Crystal	Symmetry	Case	Theory	Remark	Result
HfWO5	I4mm	-	PET-OMAD-S (machine-learned potential)	-	lowest zone-centre optic mode frequency (negative when imaginary) -167.7 cm⁻¹
4H-SiC	P63mc	at 7.5 GPa	GGA-PBEsol	doubtful: the pseudopotential, basis or grid may have caused an error	lowest zone-centre optic mode frequency (negative when imaginary) 186.4 cm⁻¹
TiO2-II	Pbcn, No. 60	-	Buckingham (force field)	-	lowest zone-centre optic mode frequency (negative when imaginary) 222.8 cm⁻¹
Heusler VMn2Al	-	-	GGA-PBEsol	doubtful	lowest zone-centre optic mode frequency (negative when imaginary) 255.1 cm⁻¹
Ag2Bi2SO3	Imm2, No. 44	-	MACE-MPA-0+D3(BJ) (machine-learned potential)	-	lowest zone-centre optic mode frequency (negative when imaginary) -236.3 cm⁻¹
titanium platinum nickel silicide (Ti4Pt3NiSi8)	Pm, No. 6	-	PET-OMat-S (machine-learned potential)	-	lowest zone-centre optic mode frequency (negative when imaginary) 57.76 cm⁻¹
zinc-blende InP	F-43m	-3% uniaxial strain along [110], other dimensions held	GGA-PBE	-	lowest zone-centre optic mode frequency (negative when imaginary) 291.3 cm⁻¹
intermetallic FeCoPdMn	Pmmm, No. 47	-	SevenNet-l3i5 (machine-learned potential)	doubtful: it relaxed to a cell whose proportions differ from the given one's by over 8%	lowest zone-centre optic mode frequency (negative when imaginary) -83.93 cm⁻¹
Al3P2As	P3m1, No. 156	-	r2SCAN+D3(BJ)-ATM	-	lowest zone-centre optic mode frequency (negative when imaginary) 83.14 cm⁻¹; orientationally averaged electronic relative permittivity εr,∞ 7.585; static refractive index n(0) averaged over directions 2.754; signed birefringence (nε − nω) 0.002
lanthanum tantalum oxide (LaTaO4)	P2/c, No. 13	+0.5% [001] uniaxial strain	PET-OMat-S (machine-learned potential)	-	lowest zone-centre optic mode frequency (negative when imaginary) 97.20 cm⁻¹
TaW2O8	Cmmm	-	CHGNet 0.3.0 (machine-learned potential)	-	lowest zone-centre optic mode frequency (negative when imaginary) -134.4 cm⁻¹
diamond (C)	-	-1% [001] uniaxial strain	MACE-MPA-0 (machine-learned potential)	-	lowest zone-centre optic mode frequency (negative when imaginary) 1165 cm⁻¹
Al2NP	P3m1, No. 156	(0001)-plane biaxial strain: -1.2%	GGA-PBE	-	lowest zone-centre optic mode frequency (negative when imaginary) 144.8 cm⁻¹
copper barium gallium fluoride (CuBaGaF6)	P312, No. 149	-	PET-MAD-S 1.6 (machine-learned potential)	-	lowest zone-centre optic mode frequency (negative when imaginary) -35.18 cm⁻¹
Bi2CS	Cm, No. 8	-	SevenNet-l3i5 (machine-learned potential)	doubtful: this method may have relaxed the cell to another structure than the given one	lowest zone-centre optic mode frequency (negative when imaginary) 67.42 cm⁻¹
tantalum niobium titanium carbide (TaNb2TiC3)	R3m, No. 160	-	MACE-MPA-0 (machine-learned potential)	-	lowest zone-centre optic mode frequency (negative when imaginary) 83.64 cm⁻¹